First-principles data

TaRhCu4 (F-43m, no. 216) / DFT (r2SCAN) / density of states within about 0.4 eV of the Fermi energy 0.385 states/eV per atom
Pb5SnS2Te4 (Pm) / r2SCAN+rVV10 / calculated widest gap in the density of states around EF 0.580 eV / calculated energy gap between occupied and unoccupied states 0.580 eV